Computed values

With DFT (PBEsol), we obtain for Al₄RhPt (space group P4/mmm) (uniaxial [100] strain of +1.5%) a volume per atom of 17.2 A^3/atom.